Simulation summary

With r2SCAN+rVV10, we obtain for the band of the Si-O stretch of O bonded to Ir and Si (one mode per cell) at the reacting site after the step O-H* + Ir(MeCp)(chd) → O-Ir(chd)* + MeCpH (chd = 1,3-cyclohexadiene) on hydroxylated (101) face of α-cristobalite SiO$_{2}$ with 4.9 OH nm⁻² present as single silanols (1.6 nm² per periodic cell) (remark: such values missed their lab check in r2SCAN+rVV10; the product may have lower forms) a band position (harmonic approximation) of 959 cm^-1 and a harmonic wavenumber with deuterium substituted for hydrogen of 963 cm^-1.